DFT results

Hg1 In1 P1 Se1 [R3m] was studied in PET-OMat-S (machine-learned potential), where its elastic constant C44 equals 19.08 GPa, its Poisson's ratio (Hill average) equals 0.302, its longitudinal speed of sound in a polycrystal equals 3.522 km/s, its transverse speed of sound in a polycrystal equals 1.874 km/s and its elastic Debye temperature equals 204.4 K.
Within MACE-MPA-0 (machine-learned potential), As2 Cs3 Li3 [R-3m] is found to have an elastic constant C44 of 9.94 GPa, a Poisson's ratio (Hill average) of 0.309, a longitudinal speed of sound in a polycrystal of 2.642 km/s, a transverse speed of sound in a polycrystal of 1.389 km/s and an elastic Debye temperature of 141.8 K.
Mg1 P2 Sn2 [R-3m] was studied in PET-MAD-S 1.6 (machine-learned potential), where its elastic constant C44 equals 30.87 GPa, its Poisson's ratio (Hill average) equals 0.221, its longitudinal speed of sound in a polycrystal equals 4.139 km/s, its transverse speed of sound in a polycrystal equals 2.477 km/s and its elastic Debye temperature equals 288.8 K.
Mn1 Pt1 Te1 [R3m] was studied in SevenNet-0 (machine-learned potential), where its elastic constant C44 equals 6.38 GPa, its highest zone-centre vibration of the computed cell equals 158.5 cm⁻¹, its Poisson's ratio (Hill average) equals 0.475, its longitudinal speed of sound in a polycrystal equals 3.217 km/s, its transverse speed of sound in a polycrystal equals 0.702 km/s and its elastic Debye temperature equals 86.72 K.
Be3 Hg4 Se2 Te5 [R3m] was studied in PET-OMAD-S (machine-learned potential), where its elastic constant C44 equals 18.28 GPa, its Poisson's ratio (Hill average) equals 0.339, its longitudinal speed of sound in a polycrystal equals 3.164 km/s, its transverse speed of sound in a polycrystal equals 1.563 km/s and its elastic Debye temperature equals 173.4 K.
Mn3GeN2 [P63/mmc] was studied in MACE-MPA-0 (machine-learned potential), where its elastic constant C44 equals 34.19 GPa, its Poisson's ratio (Hill average) equals 0.231, its longitudinal speed of sound in a polycrystal equals 4.474 km/s, its transverse speed of sound in a polycrystal equals 2.647 km/s and its elastic Debye temperature equals 398.7 K.
Within MACE-MPA-0 (machine-learned potential), Mg2 O5 Y2 [P6_3/mmc] (cell parameters taken from Mg2Sc2O5) is found to have an elastic constant C44 of 40.53 GPa, a Poisson's ratio (Hill average) of 0.414, a longitudinal speed of sound in a polycrystal of 7.663 km/s, a transverse speed of sound in a polycrystal of 2.933 km/s and an elastic Debye temperature of 426.4 K.
Al1 C2 Ge1 Ti4 [P-6m2] was studied in PET-OMat-S (machine-learned potential), where its elastic constant C44 equals 111.0 GPa, its Poisson's ratio (Hill average) equals 0.196, its longitudinal speed of sound in a polycrystal equals 7.791 km/s, its transverse speed of sound in a polycrystal equals 4.790 km/s and its elastic Debye temperature equals 657.5 K.
Within PET-OMat-S (machine-learned potential), Pt5AuP [P4/mmm] is found to have an elastic constant C44 of 33.34 GPa, a Poisson's ratio (Hill average) of 0.407, a longitudinal speed of sound in a polycrystal of 3.794 km/s, a transverse speed of sound in a polycrystal of 1.499 km/s and an elastic Debye temperature of 201.2 K.
Y6Fe4AgAu [I4/mmm] was studied in MACE-MPA-0 (machine-learned potential), where its elastic constant C44 equals 26.74 GPa, its Poisson's ratio (Hill average) equals 0.256, its longitudinal speed of sound in a polycrystal equals 3.578 km/s, its transverse speed of sound in a polycrystal equals 2.049 km/s and its elastic Debye temperature equals 244.0 K.
Within DFT (LDA), antiperovskite Fe3CuN is found to have an elastic constant C44 of 104.8 GPa, a largest spin moment on one atom of 1.204 μB, a Poisson's ratio (Hill average) of 0.304, a longitudinal speed of sound in a polycrystal of 7.131 km/s, a transverse speed of sound in a polycrystal of 3.782 km/s and an elastic Debye temperature of 592.1 K.
Al4 Co7 Sn1 [P-3m1] was studied in SevenNet-l3i5 (machine-learned potential), where its elastic constant C44 equals 47.27 GPa, its Poisson's ratio (Hill average) equals 0.391, its longitudinal speed of sound in a polycrystal equals 5.517 km/s, its transverse speed of sound in a polycrystal equals 2.338 km/s and its elastic Debye temperature equals 339.3 K.